Simulation summary

Calculations on MgHgS2 (space group P1) with r²SCAN yield a calculated largest spacing between adjacent energy levels near the Fermi level of 1.486 eV and a calculated energy gap between occupied and unoccupied states of 1.486 eV.
Calculations on a neutral Sc monovacancy (V$_\text{Sc}$) (site 3 of 4) in InSc$_4$Y$_3$N$_8$ (space group R3m, No. 160) (48-atom supercell) with SCAN+rVV10 (remark: doubtful: the moment doesn't fit the electron count, so bands are partly filled on this k-mesh) yield a M$_{tot}$ per cell of 1.895 μ_B and a largest local magnetic moment (spin contribution) of 0.323 μ_B.
Calculations on the (1 0 0) facet of SnMg$_3$Se$_4$ (space group I$\bar{4}$2m, No. 121) (film thickness 9.2 Å) with MS0 yield an E$_{vac}$ − E$_F$ of 5.42 eV.
Calculations on InZn$_3$Sr$_2$Ge$_4$ (space group P$\bar{4}$m2, No. 115) with GGA-PBEsol yield an E$_f$ of -0.36 eV/atom.
Calculations on N substituting for O in Cd2OS (space group P3m1) (11.1% N) with HSE yield a calculated largest spacing between adjacent energy levels near the Fermi level of 0.640 eV and a calculated energy gap between occupied and unoccupied states of 0.000 eV.
With GGA-PBEsol, we obtain for Sn$_4$Ni$_2$Co (space group R$\bar{3}$m, No. 166) a bulk elastic modulus of 115 GPa.
Calculations on Bi incorporated on the Zn sublattice (Bi$_\text{Zn}$) (site 1 of 3) in Zn$_6$CdMgS$_8$ (space group P$\bar{4}$2m, No. 111) (1/12 substitution) with r²SCAN yield a substitution energy of 3.64 eV.
With GGA-PBEsol, we obtain for Cu incorporated on the Ca sublattice (Cu$_\text{Ca}$) in Ga$_2$Ca$_2$O$_5$ (space group Ima2, No. 46) (1/8 substitution) (remark: doubtful) a calculated largest spacing between adjacent energy levels near the Fermi level of 1.262 eV.
With MS-B86bl, we obtain for the (1 0 1) facet of SnAlMg$_4$ (space group P4/mmm, No. 123) (film thickness 3.9 Å) an E$_{vac}$ − E$_F$ of 3.60 eV.
Calculations on Ba incorporated on the Sr sublattice (Ba$_\text{Sr}$) in Sn$_4$In$_2$PdSr$_2$ (space group I4/mmm, No. 139) (1/8 substitution) with BEEF-vdW yield a near-Fermi-level density of states (DOS, window half-width ≈ 0.4 eV) of 0.489 states/eV per atom.
With mTASK, we obtain for Ge substituting for N (4-fold site) in N2H3I3 (space group P21/m) (1 in 8) a M$_{tot}$ per cell of 1.002 μ_B and a largest local magnetic moment (spin contribution) of 0.324 μ_B.
Calculations on a sheet of GeSb2SeTe3 (space group Pm) (1 layer) with r²SCAN+rVV10 yield a calculated energy band gap of 0.50 eV.
Calculations on Ba$_4$GeBr$_4$ (space group C2/m, No. 12) with HISS+SOC yield a calculated direct band gap of 1.026 eV.
With r²SCAN, we obtain for a (10$\bar{1}$0) surface slab of GaNi$_2$La (~11 Å thick, indexed on the ordered crystal's axes, outermost La replaced by Ce) a magnetic moment per atom of 0.06 μB/atom.
Calculations on W incorporated on the Ta sublattice (W$_\text{Ta}$) in hexagonal TaB$_2$ (1/8 substitution) with r²SCAN yield a substitution energy of 1.86 eV.
With GGA-PBEsol, we obtain for the (0 0 1) facet of La$_2$AsSe (space group I4$_1$/amd, No. 141) (film thickness 6.1 Å) a specific surface energy of 0.66 J m-2.
Calculations on a neutral Y monovacancy (V$_\text{Y}$) (next to 1 P, 2 Sb and 3 Te) in Y$_8$Sb$_3$PTe$_4$ (space group R$\bar{3}$m, No. 166) (32-atom supercell) with r²SCAN+SOC yield a near-Fermi-level density of states (DOS, window half-width ≈ 0.4 eV) of 0.320 states/eV per atom.
With HSE, we obtain for the (110) surface of Sr3CaZn2 (space group P4mm) (5.4 Å film) an E$_{vac}$ − E$_F$ of 2.63 eV.
Calculations on CdCu$_2$SiTe$_4$ (space group Pmn2$_1$, No. 31) with HSE yield an E$_f$ of -0.31 eV/atom.
Calculations on a neutral native Se interstitial (Se$_\text{i}$) in ScGeSe (space group P4/nmm, No. 129) (24-atom supercell, elemental reference states) with HSE (remark: doubtful: it includes the strain energy of another functional's geometry) yield a formation energy E$_f$ of 1.00 eV.
With GGA-PBEsol, we obtain for V substituting for Nb (site 3 of 3) in BaNb7O9 (space group P4/mmm) (1 in 14) a substitution energy of 0.20 eV.
Calculations on Bi incorporated on the P sublattice (Bi$_\text{P}$) in GaBP$_2$ (space group P$\bar{4}$m2, No. 115) (1/16 substitution) with PET-OMat-S (machine-learned potential) yield a substitution energy of 2.39 eV.
With GGA-PBEsol, we obtain for a neutral O interstitial defect (O$_\text{i}$) in Zr$_3$Hf$_5$N$_2$ (space group C2/c, No. 15) (40-atom supercell) a near-Fermi-level density of states (DOS, window half-width ≈ 0.4 eV) of 0.830 states/eV per atom.
With HSEsol+SOC, we obtain for a neutral Ge monovacancy (V$_\text{Ge}$) (next to 1 C) in Ge$_3$Si$_8$C (space group Cm, No. 8) (36-atom supercell) a near-Fermi-level density of states (DOS, window half-width ≈ 0.4 eV) of 0.113 states/eV per atom.